Formula  Symmetry  Case  Theory  Remark  Result
BaLa2O2  I4/mmm  on the lattice of BaY2O2  LAK  -  electronic density of states near the Fermi level (within about 0.2 eV) 0.908 states/eV per atom
ordered AlP0.5As0.5  Pmc21, no. 26  on the lattice of Al2PSb  CAM-B3LYP  -  calculated VBM–CBM gap 4.95 eV
L12 FePd3  -  -  MEAM (force field)  -  lowest zone-center optical phonon frequency (negative if imaginary) 122.8 cm⁻¹
CuSnF6  P-1  -3% uniaxial strain along [010]  r2SCAN  without LO-TO splitting  maximum zone-center phonon frequency (no LO-TO splitting) 611 cm⁻¹
BaSrGe  F-43m  -  PBEsol  -  K0 25 GPa
ordered Mg0.5Hg0.5S  R3m, no. 160  on the lattice of MgCdS2  HSE12  -  calculated direct band gap 2.051 eV
ScYN2  Pmmn, no. 59  -  WC  -  calculated VBM–CBM gap 0.00 eV
TiGaSi  Cmcm, no. 63  -  PBEsol  -  polycrystalline longitudinal elastic wave velocity vl 6.769 km s⁻¹; polycrystalline transverse sound velocity 4.099 km s⁻¹; θD from the mean sound velocity 550.8 K
Zr2AlC MAX phase  P63/mmc  -  HSE06  -  lowest zone-center optical phonon frequency (negative if imaginary) 70.85 cm⁻¹
Sc2In2Se5S  Cm, no. 8  -  r2SCAN0  -  calculated VBM–CBM gap 2.39 eV
Fe6Ga2C  P4/mmm  -  HSE06  -  electronic density of states near the Fermi level (within about 0.2 eV) 0.260 states/eV per atom; degree of spin polarisation around EF -54.11 %; highest spin moment of any atom 3.105 Bohr magnetons
SbNO  Cc, no. 9  -  LDA  -  calculated direct band gap 1.603 eV